DFT results

Within PBE+D3(BJ), antimony replacing tellurium in WHfSe2Te2 (P-6m2) (substituted fraction x = 1/8) is found to have a N(E) within ~0.4 eV of E_F of 0.439 states/eV per atom.
ordered NiSe0.5S0.5 (P3m1) was studied in PBEsol, where its N(E) within ~0.4 eV of E_F equals 0.685 states/eV per atom.
A neutral boron interstitial in PdCrO2 (C2/m) (32-atom simulation cell) was studied in PBE, where its N(E) within ~0.4 eV of E_F equals 0.313 states/eV per atom, its net spin magnetization integrated over the cell equals 0.017 Bohr magnetons and its maximum site-projected spin moment equals 2.390 Bohr magnetons.
Within RPBE, SnGe5 (P3m1) is found to have a N(E) within ~0.4 eV of E_F of 0.067 states/eV per atom.